We ran transition-state theory on HSE06-D3(BJ)//r2SCAN+rVV10 on MoO2Cl2 adsorbed on a full inhibitor layer of butanoic acid (bound by nPrCOOH + NH2* → C4H7O2* + NH3; 4.3 per nm²), less one molecule per cell, on amorphous Si₃N₄ with surface densities of 4.3 NH₂ and 4.3 NH per nm² (10 Pa gas pressure, 1.16 nm² cell) (remark: not checked against measurements; one patch of a glass that a learned potential made; the slab has a lower form; with estimated vibrations) and found that its log10 of the equilibrium fractional coverage by the intact molecule, ignoring reactions (400 °C) is -7.0.
When tricarbonyl(2,3-dimethylbutadiene)ruthenium adsorbed on hydroxylated m-ZrO₂(-111) with 4.5 bridging OH/nm² (10 Pa gas pressure, 1.33 nm² cell) is calculated with transition-state theory on r2SCAN+rVV10 (remark: not checked against measurements), the log10 of the equilibrium fractional coverage by the intact molecule, ignoring reactions (250 °C) is -5.8.